DFT results

scission of surface-bound Ru(CH2CHCHCH2)(CO) into surface-bound Ru(CH2CHCHCH2) and CO on Ru(0001); optB88-vdW//rev-vdW-DF2 (remark: this method puts whole depositions too far uphill); reaction energy with each species adsorbed separately 0.16 eV
amorphous HfO2 surface with an OH density of 6.7 nm⁻², reaction Hf(NMe2)4 → HfC8H24N4(H)* (in which the surface's O-H bond parts, with what it took from the surface in brackets; Hf(NMe2)4 = tetrakis(dimethylamido)hafnium) at a full inhibitor layer of (dimethylamino)trimethylsilane (bound by SiMe3(NMe2) + H* → SiC3H9* + C2H7N; 2.5 per nm²), less one molecule per cell,, 1.19 nm² periodic slab model; optB88-vdW//r2SCAN+rVV10 (remark: not checked against measurements; one patch of a glass that a learned potential made); ΔE, separated reactants → adsorbed products -1.70 eV